DFT results

HSE predicts that monoclinic Sn3Se4 (001) in C2/m (6.2 Å thick layer) (remark: doubtful: it includes the strain energy of another functional's geometry) has a surface energy of 0.3 J/m2.

BLYP predicts that a neutral Cr-on-Fe antisite defect in cubic CrFe4Rh in F-43m (24-atom host supercell, chemical potentials taken from the elemental phases) (remark: doubtful: it includes the strain energy of another functional's geometry) has a defect formation energy of 0.3 eV.

AM05 predicts that orthorhombic AgCuF3 (001) in Pnma (5.5 Å thick layer) (remark: doubtful: it includes the strain energy of another functional's geometry) has a surface energy of 0.3 J/m2.

GGA-PBEsol gives the (100) surface of ZrTi3N4 in I4/mmm (4.3 Å film) (remark: doubtful) a density of states within about 0.2 eV of the Fermi level of 0.478 states/eV per atom.

r²SCAN predicts that trigonal CaScPt2Ga2 (11-20) in P-3m1 (4.4 Å thick layer) has a work function of 4.0 eV.

GGA-PBEsol gives In at the Au position in monoclinic YAuBi2 in C2/m (1 out of 8) a density of states within about 0.4 eV of the Fermi level of 0.388 states/eV per atom.

r2SCAN+rVV10 gives a neutral missing F atom (next to 2 Li and 2 Mn) in monoclinic Li2MnF5 in C2/c (32 atoms per supercell) (remark: doubtful) a net spin moment of the cell of 0.386 μB and a largest spin moment on one atom of 3.966 μB.

rVV10 predicts that a 2D slab of trigonal InGeTe3 in P-31m (2-layer stack) (remark: doubtful) has a hole mass (harmonic mean over directions) of 0.195 m_e.

optPBE-vdW gives monoclinic Y4Co4Ga in C2/m a density of states within about 0.4 eV of the Fermi level of 1.023 states/eV per atom.

r²SCAN gives the neutral C interstitial in tetragonal YZr2Ga9 in P4/mmm (24 atoms per supercell) a density of states within about 0.4 eV of the Fermi level of 0.353 states/eV per atom.

GGA-PBEsol predicts that orthorhombic Ti5VRh6 (001) in Immm (18.1 Å thick layer) has a work function of 4.4 eV.

r2SCAN+SOC predicts that a neutral missing Ba atom in orthorhombic BaPd2Al5 in Immm (32 atoms per supercell) has a density of states within about 0.4 eV of the Fermi level of 0.359 states/eV per atom.

HISS gives rhombohedral CsScS2 (11-20) in R3m (13.4 Å thick layer) a calculated smallest direct gap of 3.362 eV.

GGA-PBEsol predicts that neutral interstitial Ba in trigonal BaSrAl4O8 in P-31m (42-atom host supercell, chemical potentials taken from the elemental phases) has a defect formation energy of 5.1 eV.

WC predicts that the (100) surface of Co2PtNi4 in Imm2 (6.3 Å film) has a density of states within about 0.2 eV of the Fermi level of 1.315 states/eV per atom, a spin polarisation near the Fermi level of -72.35 % and a largest spin moment on one atom of 2.041 μB.

vdW-DF-cx predicts that a neutral Hf-on-Ir antisite defect in hexagonal Ca2HfIr3 in P6_3/mmc (36 atoms per supercell) has a density of states within about 0.4 eV of the Fermi level of 0.627 states/eV per atom.

revTPSS gives monoclinic LaAlO3 (010) in C2/c (9.8 Å thick layer) (remark: doubtful: it includes the strain energy of another functional's geometry) a surface energy of 1.0 J/m2.

LDA gives cubic Mn2FeAs (110) in F-43m (10.0 Å thick layer) (remark: doubtful) a work function of 4.8 eV.

r²SCAN predicts that a neutral missing Zn atom in orthorhombic Ba2ZnS3 in Pnma (48-atom host supercell, chemical potentials taken from the elemental phases) has a defect formation energy of 4.2 eV.

RPA@r2SCAN predicts that tetragonal K2TaNbO6 in I4mm (remark: doubtful: it includes the strain energy of another functional's geometry) has an energy of formation of -2.8 eV/atom.

SCAN+rVV10 predicts that monoclinic Ti3Al7 (110) in C2/m (15.0 Å thick layer) (remark: doubtful: it includes the strain energy of another functional's geometry) has a surface energy of 2.0 J/m2.

HSE12s predicts that the neutral N interstitial in hexagonal Hf5NiSb3 in P6_3/mcm (36 atoms per supercell) has a density of states within about 0.4 eV of the Fermi level of 0.454 states/eV per atom.

r²SCAN predicts that Au substituting for Ga in LaCu2GaGe in I4mm (1 in 5) has a density of states within about 0.4 eV of the Fermi level of 0.396 states/eV per atom.

GGA-PBEsol gives the (010) surface of NbCoAs in Pnma (3.7 Å film) a mean distance to the nearest neighbour of 2.384 Å, a distance between the film's outermost nuclei of 2.710 Å and a shortest distance between two atoms of 2.369 Å.

HSE gives a neutral O interstitial in LaZnAl in Pnma (24-atom cell) a density of states within about 0.4 eV of the Fermi level of 0.356 states/eV per atom.

TASK gives S at the Cl position in tetragonal LiAg3Cl4 in I-42m (6.25% S substitution) (remark: doubtful) a net spin moment of the cell of 1.005 μB and a largest spin moment on one atom of 0.291 μB.

MACE-MPA-0 (machine-learned potential) gives Sb at the Cd position (site 3 of 3) in monoclinic MgCd6Te7 in Cm (1 out of 12) a substitution energy of 2.0 eV.

r²SCAN gives Ag6AsPS6 in R3 a hole mass (harmonic mean over directions) of 0.567 m_e and an energy of mixing from Ag3AsS3 and Ag3PS3 in the R3c structure of 0.144 meV/atom.

r²SCAN predicts that a neutral Ga-on-In antisite defect in orthorhombic ordered In0.25Ga0.75N in Pmm2 (32-atom host supercell, chemical potentials taken from the elemental phases) has a defect formation energy of -1.2 eV.

r²SCAN predicts that triclinic RbSnCl2I (110) in P-1 (13.8 Å thick layer) has a mean distance to the nearest neighbour of 2.753 Å, a distance between the film's outermost nuclei of 12.82 Å and a shortest distance between two atoms of 2.471 Å.

GGA-PBEsol gives triclinic Sr2N2I in P-1 (remark: doubtful: it relaxed to a cell whose proportions differ from the given one's by over 8%) a density of states within about 0.4 eV of the Fermi level of 0.400 states/eV per atom.

rigid-ion Morse (force field) predicts that monoclinic SiGe5O12 in Cm has a shear modulus (Hill average) of 23.40 GPa, a Young's modulus (Hill average) of 58.83 GPa, a highest zone-centre vibration of the computed cell of 1056 cm⁻¹, a Poisson's ratio (Hill average) of 0.257, a longitudinal speed of sound in a polycrystal of 4.369 km/s and a transverse speed of sound in a polycrystal of 2.498 km/s.